[RPBE on rescaled rev-vdW-DF2 geometries] single tungsten solute atom on a substitutional site 2.1 Å below the (0001) surface of ruthenium (remark: the same calculation in rev-vdW-DF2 missed its lab check on pure metals): substitution energy of W for Ru relative to bulk W and bulk Ru = -0.62 eV, impurity segregation energy, E(this site) − E(same site type 4.2 Å deep) = -0.43 eV